formula	symmetry	case	method	result
Sn₃Si₂C₃	Fmm2	-	r²SCAN	average DOS within approximately ±0.2 eV of the Fermi level 0.510 states/eV per atom
gadolinium disilicate (Gd₂Si₂O₇)	C2/m	+1.5% (100) biaxial strain	MACE-MPA-0 (machine-learned potential)	lowest optical-branch frequency at the BZ center (negative for an imaginary mode) 74.65 cm⁻¹
Zn₅BeSSe₅	Pm	P = 1 GPa	B1WC	calculated smallest direct gap 2.654 eV
Nb₂LiNaO₄	P-3m1	superlattice period 1 + 1	HSE06	calculated band-gap energy 2.40 eV